Crystal; Space group; Theory; Atomic volume [Å³ per atom]
Ga6N; Immm; HSE; 19.1
LaBiS; P4/nmm; r²SCAN; 28.2
Ta4C3; R3m; r²SCAN; 12.3
MgHf3N4; Pm-3m; r²SCAN; 11.3